Calculated properties

Ta<sub>2</sub>N in P-31m, S bound to the Ta vacancy, 5 Ta and 1 N around the S atom, N of the host moved out of lattice position by r²SCAN → S LVM energy (lowest of 3 modes, fixed host) 26 meV, ħω_2 of S in the frozen host (ω<sub>1</sub> ≤ ω<sub>2</sub> ≤ ω<sub>3</sub>) 51 meV, vibrational quantum hν of S in a rigid host (stiffest of three modes) 57 meV